Computed values

RP-phase Ca₃Sn₂O₇ (orthorhombic Cmc2_1, stress-free, axes of the undistorted Ruddlesden-Popper cell, a ≤ b) was studied in r2SCAN+rVV10 (remark: not checked against measurements), where its average polar shift of Sn in the a direction equals 0.023 Å, its mean polar off-centring of tin along the b axis equals 0.023 Å, its average Sn polar off-centering along c equals 0.000 Å and its ionic polarisation using formal charges equals 11.7 μC/cm².